Calculated properties

r2SCAN meta-GGA run on tetragonal CrPt2Al (space group #123), neutral chromium on the aluminum site (Cr(Al)), 32-atom cell (remark: doubtful: the run may have ended in a false, metastable or unconverged electronic or spin state) finished: density of states within about 0.4 eV of the Fermi level = 0.549 states/eV per atom, spin polarisation near the Fermi level = 49.29 %, net spin moment of the cell = 34.2 μB
r2SCAN+D3(BJ) run on orthorhombic W2TiMoS8 (space group #25), neutral hydrogen at an interstitial site (H(i)), 24-atom cell finished: density of states within about 0.4 eV of the Fermi level = 0.180 states/eV per atom
r2SCAN meta-GGA run on hexagonal FrNiBr3 (space group #194), neutral nickel-site vacancy (V(Ni)), 30-atom cell finished: calculated widest gap near the Fermi level = 1.405 eV, calculated gap between filled and empty levels = 0.000 eV
Stillinger-Weber (force field) run on triclinic ordered Cd0.5Hg0.5Te0.125S0.875 (space group #1) finished: transverse speed of sound in a polycrystal = 2.141 km/s, elastic Debye temperature = 240.2 K